Calculated properties

At the HISS level, delta-yttrium dihydride (space group Fm3̄m) shows a theoretical energy band gap of 0.00 eV.
At the HSEsol level, Ca₃GaO (space group Pm3̄m) (-1.6% biaxial strain in the (001) plane) shows a theoretical energy band gap of 0.00 eV.
According to LAK, TaTiW6 (space group P4/mmm) has a theoretical energy band gap of 0.00 eV.
At the DFT (r2SCAN) level, HfAu₄Si (space group Cmmm) shows a theoretical energy band gap of 0.00 eV.